Simulation summary

Compound	Functional	Remark	log10 of the reverse rate constant in s⁻¹ at 300 °C, per site at unit coverages
splitting of MoO2(CH3)I* into co-products MoO2I* and CH3* on the (111) face of molybdenum	harmonic transition-state theory on RPBE//rev-vdW-DF2	a pose with a barely broken bond is lower	9.3